Computed values

amorphous HfO2 with 6.7 F per nm², surface Hf atom (bonded to 3 O and 3 F, and to Br of the adsorbate; 2.7 Å below the adsorbate-free surface's top heavy atom) beside intact adsorbed HBr, coverage 0.84 per nm² / r2SCAN+rVV10 (remark: one small patch, and a learned potential made the glass; the surface is metastable, as it has a lower form; at best metastable, as a reacted form is lower; a bond of the surface opens) / d_min(Hf–O): 1.96 Å / longest Hf–O bond: 2.05 Å / d_min(Hf–F): 2.19 Å / longest Hf–F bond: 2.22 Å / distance from surface Hf to the bonded Br atom of the adsorbate: 2.82 Å
a-SiO2 functionalized with OH at 4.1 groups/nm², Hf atom (in C12H28HfO4; bonded to 4 O, and to O of the surface) of reacted Hf(OiPr)4 (split into C9H21HfO3 (on O) and C3H7O (on Si)), adsorbate coverage of 0.34 per nm² / r2SCAN+rVV10 (remark: one small patch, and a learned potential made the glass; the surface is metastable, as it has a lower form; other products may be lower) / d_min(Hf–O): 1.91 Å / longest Hf–O bond: 2.47 Å / adsorbate–surface Hf–O bond length: 2.02 Å / vertical distance above the highest heavy atom of the adsorbate-free surface: 0.6 Å